Calculated properties

Formula, Symmetry, Case, Theory, Remark, Phonon frequency f_50 at 50% of the accumulated κph [THz], Phonon mean free path (MFP) at which cumulative κ reaches 50% of the total [nm]
4H-SiC, P63mc, "Zr on C's site, 4H polytype, quasi-cubic (k) C site, charge +2, Zr relaxed off the site, no free-carrier scattering, 1e20 defects/cm³, 300 K, relaxation-time approximation", r²SCAN + T-matrix and Boltzmann transport, this method missed its lab check on dopants that give free carriers; the defect's scattering is probably a little low, 2.1, 2200